DFT results

Compound  Case  Theory  Remark  Uniform polarization reversal barrier [meV per 10-atom cell]
CuInP₂S₆-type monolayer of CuBiP₂S₆  uniform polarization reversal at fixed lattice  r2SCAN  not checked against measurements  213.00